Within HSE06 on r2SCAN geometries, one additional Ni atom in an amorphous SiOₓ network with x = 1.75 (charge state 0, averaged over cells) (remark: not checked against measurements; the glass is a bond-switching model) is found to have an overall barrier to travel 10 Å from the most stable position of 2.40 eV.
an extra La atom in amorphous MgAl2O4 (charge +3, mean over cells) was studied in PBEsol on r2SCAN geometries (remark: not checked against measurements; a learned potential made the glass; a lower path may be missing), where its overall barrier to travel 10 Å from the most stable position equals 4.09 eV.
one Rb interstitial in porous carbon-doped oxide (SiCOH) with a methyl-to-Si ratio of 2/3 (charge state +1, averaged over cells) was studied in HSE06 on r2SCAN geometries (remark: not checked against measurements; the glass is a bond-switching model), where its overall barrier to travel 10 Å from the most stable position equals 0.51 eV.
Within DD-PBE0 on r2SCAN geometries, one extra Ni atom in phosphosilicate glass whose P:Si atomic ratio is 1:8 (charge state +1, averaged over cells) (remark: not checked against measurements; the glass is a bond-switching model) is found to have an overall barrier to travel 10 Å from the most stable position of 1.14 eV.
Within DFT (r2SCAN), an Ni atom inserted into amorphous TiO2 (charge state +2, averaged over cells) (remark: not checked against measurements; a learned potential made the glass; a lower path may be missing; an electronic state is unsure) is found to have an overall barrier to travel 10 Å from the most stable position of 2.22 eV.
an additional yttrium atom in an amorphous Si-rich SiN:H matrix with 13 atomic percent hydrogen (charge state +1, averaged over cells) was studied in HSE06 on r2SCAN geometries (remark: not checked against measurements; the glass is a bond-switching model), where its overall barrier to travel 10 Å from the most stable position equals 3.46 eV.
an Mo atom inserted into amorphous ZnSnO3 (charge state +5, averaged over cells) was studied in HSE06 on r2SCAN geometries (remark: not checked against measurements; a learned potential made the glass; charge or spin leaves the guest in some cells; an electronic state is unsure; a saddle is unconfirmed; a lower path may be missing), where its overall barrier to travel 10 Å from the most stable position equals 8.04 eV.
Within PBEsol on r2SCAN geometries, an Rh atom inserted into amorphous Y2Si2O7 (charge state +1, averaged over cells) (remark: not checked against measurements; a learned potential made the glass) is found to have an overall barrier to travel 10 Å from the most stable position of 2.83 eV.
Within DFT (r2SCAN), an Mg atom inserted into amorphous CaMgSi2O6 (charge state +2, averaged over cells) (remark: not checked against measurements; a learned potential made the glass; a lower path may be missing) is found to have an overall barrier to travel 10 Å from the most stable position of 2.29 eV.
Within DFT (r2SCAN), an extra Pb atom in hydrogenated amorphous silicon nitride (SiN:H) with 20% H (charge 0, mean over cells) (remark: not checked against measurements; the glass is a bond-switching model; a saddle is unconfirmed; the guest binds to a flaw of the glass in some cells; a lower path may be missing) is found to have an overall barrier to travel 10 Å from the most stable position of 3.44 eV.
Within DD-PBE0 on r2SCAN geometries, an Mo atom inserted into amorphous ZrSiO4 (charge state 0, averaged over cells) (remark: not checked against measurements; a learned potential made the glass; charge or spin leaves the guest in some cells; an electronic state is unsure) is found to have an overall barrier to travel 10 Å from the most stable position of 2.22 eV.
an Hf atom inserted into amorphous InGaZnO4 (charge state +4, averaged over cells) was studied in r2SCAN+rVV10 on r2SCAN geometries (remark: not checked against measurements; a learned potential made the glass; a lower path may be missing), where its overall barrier to travel 10 Å from the most stable position equals 4.49 eV.
an extra Rh atom in amorphous Ge2As3Se5 (charge +1, mean over cells) was studied in PBEsol on r2SCAN geometries (remark: not checked against measurements; a learned potential made the glass; the guest binds to a flaw of the glass in some cells; may be too low, as a lower state was found; a lower path may be missing), where its overall barrier to travel 10 Å from the most stable position equals 1.62 eV.